## m-HfO2, Ca dopant on a Hf site next to H at an interstitial site, total magnetic moment 1 μB for q = -2 and 0 μB for q = -3, metastable configuration at q = -2
HISS results
remark: one charge is never the lowest (negative U); the pair isn't bound at some charges; the host also self-traps holes; such values missed their lab check
full width at half maximum of the emission band at 0 K for hole capture at charge -3: 0.57 eV

## initially clean Ru(0001) after adsorption of 11.9 I atoms per nm², 0.76 nm^2 surface supercell
r²SCAN+rVV10 results
remark: a rebuilt layer, which a real surface needn't reach; from a provisional projection
back-bond strength as mean ICOHP before modification, Ru–Ru bonds that stay intact at surface Ru bonding to 1 added I: -1.58 eV
mean ICOHP of the intact Ru–Ru back bonds after modification, for surface Ru bonded to 1 added I: -1.57 eV

## Si0.5Ge0.5(100) dimer row with OH on Si and H on Ge in every dimer, alternating side to side, band of the bend of OH bonded to Si (mixed with the Si-O stretch of OH bonded to Si; 2 modes per cell) at the reacting site after the step O-H* + HfCl4 → O-HfCl3* + HCl, supercell cross-section 1.2 nm²
rev-vdW-DF2 results
remark: not checked against measurements; one random arrangement of the alloy; the product may have lower forms
infrared band strength per cell for out-of-plane polarisation: 70 km/mol

## bare monoclinic ZrO2(001), etch step Cl2(g) → Cl (on 1 O and 2 Zr) + Cl (on 1 Zr) (Cl2 breaking its Cl-Cl bond), 1.07 nm² cell
rev-vdW-DF2//r²SCAN+rVV10 results
remark: not checked against measurements; the molecule's bond ends only stretched, and its full parting wasn't followed; the surface is metastable, as it has a lower form
reaction energy from separated reactants to product: -0.92 eV

## zinc-blende GaP, Hf dopant on a Ga site, ground-state configuration in each charge state
DD-r²SCAN results
remark: not checked against measurements
triply degenerate eigenvalue of the elastic dipole tensor (q = -1, EF = Ev, > 0 for dilatation of the crystal): 6.2 eV

## corundum (Al2O3), Cr dopant on an Al site, charge -2, spin 5/2, about C3 symmetry, nucleus: Cr with 3 O at 2.01 Å, part of the defect and with the most spin
PBEsol on HSE06 geometries results
remark: transition-metal guests' couplings missed their lab check; the orbital term is left out, and may be large
A_iso(⁵³Cr): 10.8 MHz
b(⁵³Cr) (hyperfine convention A∥ = a_iso + 2b): 0.91 MHz

## a-InGaZnO (In:Ga:Zn = 1:1:2), In atom (bonded to 6 O; 2.66 Å from the defect) at interstitial H (charge +1; as a hydroxyl; nearest metals Zn at 2.4 Å, Zn at 2.4 Å, Zn at 2.5 Å, In at 2.7 Å and Zn at 2.8 Å)
r²SCAN results
remark: not checked against measurements; a learned potential made the glass; includes a lasting rearrangement of the glass; without the cell's charged background, about 0.2 eV higher per unit of positive charge; with the core hole its sign may differ
In 1s binding energy shift in the initial-state approximation, relative to the In mean in the pristine film: 0.25 eV
ΔEB(In 1s, initial state) with respect to the same site in the defect-free cell: -0.03 eV

## monoclinic Ga2O3, Zr dopant on a Ga site next to a Ga vacancy defect, on the 4-fold O-coordinated Ga site (mean Ga–O 1.84 Å) and the 6-fold O-coordinated Ga site (mean Ga–O 2.00 Å), magnetic moment 1 μB in the -1 charge state and 0 μB in the -2 state, metastable configuration for charges -1 and -2
r²SCAN + one-dimensional multiphonon theory with HSE06 coupling results
remark: one charge is never the lowest (negative U); the host also self-traps holes; other routes probably dominate; near or past the s-wave limit, so it only shows fast capture; such values missed their lab check badly, and real capture can be far faster
direct MPE hole capture cross section at room temperature (initial charge -2): 1.7e-14 cm²

## a regular Si-Si bond with added H and F near the interface of SiO2 on Si(001) (model 2), 1.9 Å into the Si from interface 1
HISS results
remark: one site in one model; not checked against measurements
ΔE of passivation with H2 and F2 molecular references at EF = E_midgap(Si), negative = exothermic: -4.37 eV
passivation reaction energy (negative if exothermic) from HF (Fermi level at mid-gap of Si): -1.33 eV

## a-GaZnO (Ga:Zn = 2:1), O atom (bonded to 3 Ga; 3.20 Å from the defect) at an O vacancy holding one H (charge +1; as H on metal; the missing O was bonded to 2 Ga and 1 Zn; nearest metals Ga at 1.8 Å, Zn at 2.1 Å, Ga at 2.7 Å, Ga at 3.6 Å and Ga at 3.6 Å)
r²SCAN results
remark: not checked against measurements; a learned potential made the glass; without the cell's charged background, about 0.2 eV higher per unit of positive charge; with the core hole its sign may differ
O 1s binding energy shift in the initial-state approximation, relative to the O mean in the pristine film: 0.48 eV
ΔEB(O 1s, initial state) with respect to the same site in the defect-free cell: -0.09 eV

## SiH4* + Cl* → SiH3* + HCl* on Ni/Si-terminated NiSi(111) with 6.9 Cl·nm⁻² preadsorbed, cell cross-section 1.16 nm^2
rev-vdW-DF2 results
remark: this method missed its lab check on clean surfaces' barriers; the surface itself rearranges; DFT didn't follow the whole path; it binds differently on the clean surface
ETS(covered) − ETS(clean), both relative to the gas phase: 1.00 eV

## film of SiO2 on (001) Si0.75Ge0.25 fully strained to Si, O vacancy (charge 0; 1.8 Å into the amorphous SiO2 from the interface; nearest its centre are Si at 1.4 Å, Si at 1.4 Å and O at 2.4 Å) in a stack
PBEsol on HSE06 geometries results
remark: atoms' shifts narrowly missed their lab check; one small model of the interface; the alloy is an ordered stand-in
initial-state Ge 2p XPS shift produced by the defect at a single atomic site 3.0 Å from its center: 0.06 eV
defect-induced Si 2p BE shift without final-state effects (one atom 3.3 Å from the defect center, lower signed value of the 2 site types there): -0.12 eV
change in Si 2p binding energy on introducing the defect (initial-state model, single atom, higher in value of 2 kinds of site 3.3 Å from the defect centre): 0.11 eV
initial-state O 1s XPS shift produced by the defect at a single atomic site 3.3 Å from its center: 0.05 eV
initial-state O 1s XPS shift produced by the defect at a single atomic site 3.6 Å from its center: -0.08 eV
average initial-state Si 2p BE shift due to the defect for 2 atoms 3.7 Å from its center: -0.03 eV

## dissociation of adsorbed O3 into adsorbed O2 and O on the Rh(211) surface precovered with 1.7 MeCp ligands per nm², cell cross-section 1.78 nm^2
rev-vdW-DF2 results
remark: this method missed its lab check on clean surfaces' barriers; the layer has a lower arrangement that the search missed; no saddle was found on the path
apparent barrier along the proposed path, referenced to the gas-phase reactant: -3.23 eV

## the reaction CoH(PF3)4* → CoH(PF3)3* + PF3* on Co/Si-terminated CoSi(100) precovered with 15.4 Si per nm², 1.56 nm² cell
rev-vdW-DF2 results
remark: the layer is metastable; a lower path, on which other bonds change too, may exist
r(Co···P) of the scissile bond in the transition structure: 3.13 Å
magnitude of the imaginary vibrational wavenumber at the saddle point, slab kept rigid: 80 1/cm
Q_ads^TS (Bader, net): -0.47 e
change in forward activation energy on including zero-point energy: -0.07 eV

## 4H-SiC in P63mc, Sc on Si's site next to a vacancy of Si, on the quasi-cubic site of Si and the quasi-cubic site of Si, net spin 2 μB at charge -1 and 3 μB at charge -2, in a metastable form at charge -2
HISS results
remark: the same atoms are lower as another defect; the spin is unsure; a lower electronic state was found; the pair isn't bound at some charges; one vibration describes it poorly; such values missed their lab check
Huang–Rhys factor on the q = -1 potential energy surface, starting from the q = -2 structure: 4.5
effective mode energy in charge state -1, one-dimensional -1/-2 configuration coordinate: 39 meV
Huang–Rhys factor on the q = -2 potential energy surface, starting from the q = -1 structure: 53
effective mode energy in charge state -2, one-dimensional -1/-2 configuration coordinate: 40 meV

## periodic (111) heterostructure of alternating SrZrO3 and BaZrO3 perovskite layers, 3 cation planes alternating with 1, at zero stress, P21 space group, pseudo-cubic axes ordered a ≤ b ≤ c
GGA-PBEsol results
remark: not checked against measurements; the cell is polar, so this may be a frozen ferroelectric's response
point-charge polarization with formal ionic charges: 1.4 μC/cm²

## the reaction Ir(CH2CHCH2)3* + O* → Ir(CH2CHCH2)2(CH2CCH2)* + OH* on Ir(111) precovered with 5.0 O per nm², 1.61 nm² cell
optB88-vdW//rev-vdW-DF2 results
remark: the same calculation in rev-vdW-DF2 missed its lab check on clean surfaces' barriers; the clean surface's cell may differ in width
ETS(covered) − ETS(clean), both relative to the gas phase: 0.06 eV

## As dangling bond (backed by three Ga) with added OH near the interface of HfO2 on GaAs(110), lower GaAs (110) face against HfO2, interface 2, 1.1 Å into GaAs
TASK results
remark: one site in one model; a lower structure may be missing; the passivant doesn't stay bonded at the defect; the defect moves or rebonds away from this site; its depth differs with its charge; the same calculation in HSE06 missed its lab check
Fermi level position above the GaAs VBM where the stable charge state changes between -1 and -2: 0.22 eV

## reactant complex of the gas-phase abstraction Al(CH3CH(CH3)O)(CH3)2 + Cl → Al(CH3CH(CH2)O)(CH3)2 + HCl, doublet spin state
PW6B95-D3(BJ)//ωB97X-D3(BJ) results
remark: not checked against measurements
relative enthalpy ΔH at 298 K (isolated reactants taken as zero): -196.8 kJ mol⁻¹

## gas-phase reaction Hf(CH3O)3Cp + SiH(OSiH3)3 → Hf(Si(OSiH3)3)(CH3O)3 + CpH, second reactant: a molecular model of a hydride; surface modeled: silica
ωB97M-V//ωB97X-D3(BJ) results
remark: not checked against measurements; another of the model's groups binds in the highest saddle, which may lie too low
activation enthalpy at 298 K relative to the separated reactants on the singlet surface: 230.0 kJ mol⁻¹

## HBr(ad) → Br(ad) + H(ad) on the Si-terminated tetragonal MoSi2(112) slab pre-dosed with 6.5 Br per nm², cell cross-section 1.24 nm^2
harmonic transition-state theory on RPBE//rev-vdW-DF2 results
remark: the surface itself rearranges; the layer has a lower arrangement that the search missed
log10(kf/s⁻¹) at 200 °C: 2.1
log10(kf/s⁻¹) at 300 °C: 3.8
log10(kf/s⁻¹) at 400 °C: 5.1

## alpha-cristobalite SiO2 (101) surface, single silanol coverage 4.9 /nm², reaction O-Sb(NMe2)2* + H2O + H2O → O-Sb(NMe2)(OH)* + HNMe2 + H2O (co-reactant's ligand exchange; following O-H* + Sb(NMe2)3 → O-Sb(NMe2)2* + HNMe2; the grafted Sb is bonded to one O of the surface), periodic surface cell, 1.63 nm²
transition-state theory on RPBE//r²SCAN+rVV10 results
remark: r2SCAN+rVV10 missed its lab check on barriers
log10 k (s⁻¹) for barrier crossing from the adsorbed state, 100 °C: 4.5
log10 k (s⁻¹) for barrier crossing from the adsorbed state, 200 °C: 6.0
log10 k (s⁻¹) for barrier crossing from the adsorbed state, 300 °C: 6.9
log10 k (s⁻¹) for barrier crossing from the adsorbed state, 400 °C: 7.6

## saddle point of the gas-phase IrCl3 + HN(CH3)2 → Ir(N(CH3)2)Cl2 + HCl protolysis step, triplet pathway
ωB97X-D3(BJ) results
forming H–Cl bond length: 1.33 Å
MBO(H···Cl) for the bond being formed: 0.84

## glassy GeSe, reaction Ge-Ge + H2O → Ge-OH + H-Ge of one molecule with one Ge-Ge bond, pre-reaction complex at a typical Ge–Ge site, d = 2.56 Å, attacked Ge coordinated by 1 Se and 2 Ge, leaving Ge by 1 Se and 3 Ge making 98°, 128° and 132° with the bond
r²SCAN+rVV10 results
remark: a learned potential made the glass; other bonds change too
Ge–Ge distance between the attacked center and the leaving atom: 2.56 Å
interatomic distance from the attacked Ge center to the O of the reacting molecule: 3.89 Å
distance of the transferred hydrogen atom from the molecule's oxygen atom: 1.00 Å
distance between the leaving-group germanium and the transferring hydrogen: 4.17 Å

## otherwise Cl-terminated Si(001)-(2×1), reaction Ga(CH3)3(g) → Ga(CH3)2* + CH3* (dissociative adsorption) at the two atoms of one dimer (bare Si and bare Si), slab area 2.36 nm² per cell
rev-vdW-DF2//r²SCAN+rVV10 results
remark: not checked against measurements
energy change on reactant adsorption (adsorbed minus separated): -1.20 eV
reaction energy relative to the separated reactants: -2.93 eV

## cubic NiAl in Pm-3m, Ir dopant on a Ni site, chemical-potential range limited by precipitation of the pure elements or by vacancies forming spontaneously, without other compounds as competing phases
optB86b-vdW on r²SCAN geometries results
remark: not checked against measurements
solution energy of Ir under Ni-rich conditions, relative to bulk Ir: -0.36 eV
solution energy of Ir under Al-rich conditions, relative to bulk Ir: -1.42 eV

## amorphous LaAlO3, reaction Al-O + HCl → Al-Cl + H-O of one molecule with one Al-O bond, at one 1.74 Å bond picked for a low transition state and for a low product, with the attacked Al bonded to 4 O, and the leaving O to 2 Al and 1 La at angles of 121° and 143° to the bond
PBE0-D3(BJ) on r²SCAN+rVV10 geometries results
remark: the same calculation in r2SCAN+rVV10 missed its lab check on reaction energies; a learned potential made the glass; other bonds change too; the search is unsure in glasses with a metal; the molecule splits at another bond first; the attacked bond doesn't fully break
energy of reaction from the separated gas molecule and glass, negative when energetically favored: -1.53 eV

## gas-phase dissociative ionization e⁻ + Ge(NMe2)2 → Ge(NMe2) + NMe2⁺ (rearranged) + 2 e⁻
CCSD(T)//ωB97X-D3(BJ) results
remark: not checked against measurements
thermochemical threshold at 0 K: 8.70 eV

## H_i in the interfacial region of HfSiO4 on Si(001), 0.2 Å into the amorphous HfSiO4 from interface 1, the upper (001) face of Si against HfSiO4, bonded to 1 Hf + 1 Si at charge +1, bonded to 1 Si at charge -1
HSE results
remark: one site in one model; a metastable level; its rebonding leaves an atom further out short of a bond; this method missed its lab check; includes rebonding
1D configuration coordinate offset ΔQ, charge states 0/-1: 11.8 amu^½ Å

## polar-face SiO2/4H-SiC structure with one O atom near the interface replaced by N, depth 0.9 Å in a-SiO2 from interface 1, on Si-face 4H-SiC (0001), site with 2 Si bonds
HSE results
remark: one site in one model; this method missed its lab check
defect level (0/-1) above EV of 4H-SiC: 1.10 eV
ε(0/-1) relative to the conduction band minimum of 4H-SiC, measured downward: 2.03 eV
Fermi level above the amorphous SiO2 VBM at which charge states 0 and -1 have equal formation energy: 3.32 eV
conduction band minimum of amorphous SiO2 minus the (0/-1) charge transition level: 4.15 eV

## wurtzite GaN, As dopant on a N site next to H at an interstitial site, charge 0, spin 1/2, about Cs symmetry, nucleus: N with 4 Ga at 1.93 to 1.97 Å, 1.97 Å from the atom with the most spin
r²SCAN on HSE06 geometries results
remark: this charge is never the stable one
¹⁴N nuclear quadrupole coupling constant: 0.35 MHz
integrated spin magnetization in the atom's Voronoi volume: 0.066 electrons

## Ge(111) whose top-layer Ge atoms each carry one F, etch step (*Ge)2GeF2 + HCl(g) → (*Ge)GeClF2 + *GeH (HCl breaking the Ge-Ge back bond; once the site has reacted with 1 F2), 1.25 nm^2 surface supercell
RPBE//r²SCAN+rVV10 results
remark: r2SCAN+rVV10 missed its lab check on barriers; an adsorbed atom starts beneath the surface; other bonds change too
activation barrier relative to the adsorbed state: 0.85 eV
energy of the TS referenced to the separated reactants: 1.04 eV
Ea,rev: 0.58 eV
effective barrier, defined as the largest rise from any state to a later state: 1.04 eV